Computed values

An In atom (with a share of the trapped electrons; neighbours O at 2.08, 2.09, 2.16 and 2.20 Å; nearest metal In at 2.93 Å; 2.3 Å from the defect) at an O vacancy (charge 0; the missing O was bonded to 2 In and 1 Ga; nearest metals In at 1.8 Å, In at 2.3 Å, Ga at 3.0 Å, Ga at 3.1 Å and Ga at 3.3 Å) in amorphous In-Ga-O with In:Ga = 1:1 was studied in HSE06 ΔSCF on r²SCAN geometries (remark: not checked against measurements; a learned potential made the glass), where its XPS chemical shift ΔE_b of the In 3d level relative to its mean in the defect-free film equals -0.05 eV.